First-principles data

## GeSb₂Se₂Te₂ (space group R3m, rhombohedral), zinc incorporated on the antimony sublattice (next to 6 Se), 1/8 substitution
rVV10 results
substitution energy: -0.1 eV

## Hf8Al3Ge (space group P422), Zn substituting for Al (site 2 of 3), 1 in 6
DFT (PBEsol) results
substitution energy: 0.5 eV

## TaMoCuAl₅ (space group P4/mmm, tetragonal), tin incorporated on the aluminum sublattice (next to 6 Al, 2 Cu, 2 Mo and 2 Ta), 1/20 substitution
DFT (PBEsol) results
substitution energy: 0.4 eV

## Ti₂HfCN₂ (space group Imm2, orthorhombic), zirconium incorporated on the titanium sublattice (site 2 of 2), 1/10 substitution
DFT (r2SCAN) results
substitution energy: 0.1 eV

## 1T-PtTe₂, arsenic incorporated on the tellurium sublattice, 1/18 substitution
DFT (LDA) results
remark: doubtful: it includes the strain energy of another functional's geometry
substitution energy: 0.2 eV

## Ta₄WC₅ (space group R-3m, rhombohedral), oxygen incorporated on the carbon sublattice (site 2 of 3), 1/20 substitution
DFT (PBE) results
substitution energy: -1.9 eV

## Nb3Ir (space group Pm-3n), Pd substituting for Ir, 1 in 8
DFT (PBEsol) results
substitution energy: 1.0 eV

## LaBiO₃ (space group R3c, rhombohedral), lead incorporated on the bismuth sublattice, 1/6 substitution
DFT (PBEsol) results
substitution energy: 1.2 eV

## Sr₃Sc₂Cu₂O₅S₂ (space group I4/mmm, tetragonal), selenium incorporated on the sulfur sublattice, 1/4 substitution
SevenNet-0 (machine-learned potential) results
substitution energy: 0.1 eV

## Mg2GeSiO6 (space group R3), Bi substituting for Mg (site 2 of 2), 1 in 8
DFT (PBE) results
remark: doubtful: it includes the strain energy of another functional's geometry
substitution energy: 8.0 eV

## BaSrTi2O6 (space group R3m), Cl substituting for O (6-fold site), 1 in 18
r²SCAN+rVV10 results
substitution energy: 3.2 eV

## Ge₂Si₃C₃Sn₂ (space group P3m1, trigonal), antimony incorporated on the tin sublattice (3-fold site), 1/6 substitution
PET-OMat-S (machine-learned potential) results
substitution energy: 1.2 eV